crystal & space group & functional & result \\
\hline
Nb3CrSr4O12 & Im-3m, no. 229 & r²SCAN+U & Cr 3d orbital occupancy per atom 4.1; EF-referenced center of mass of the occupied Cr 3d partial DOS -4.39 eV; Nb 4d orbital occupancy per atom 2.8; EF-referenced center of mass of the occupied Nb 4d partial DOS -6.20 eV; O 2p orbital occupancy per atom 5.1; EF-referenced center of mass of the occupied O 2p partial DOS -5.72 eV \\
IrLa2Ge2 & C2/m, no. 12 & r2SCAN & La 5d orbital occupancy per atom 2.1; EF-referenced center of mass of the occupied La 5d partial DOS -2.24 eV; La 4f orbital occupancy per atom 0.2; EF-referenced center of mass of the occupied La 4f partial DOS -1.64 eV; Ir 5d orbital occupancy per atom 8.0; EF-referenced center of mass of the occupied Ir 5d partial DOS -2.64 eV \\
Ni8BAs2 & C2/m, no. 12 & r2SCAN & As 4p orbital occupancy per atom 3.8; EF-referenced center of mass of the occupied As 4p partial DOS -5.75 eV \\
Ca2Pd5Ga4 & Fmmm & r2SCAN & Pd 4d orbital occupancy per atom 9.3; EF-referenced center of mass of the occupied Pd 4d partial DOS -3.47 eV; Ga 4s orbital occupancy per atom 1.3; EF-referenced center of mass of the occupied Ga 4s partial DOS -6.72 eV; Ga 4p orbital occupancy per atom 2.3; EF-referenced center of mass of the occupied Ga 4p partial DOS -3.08 eV \\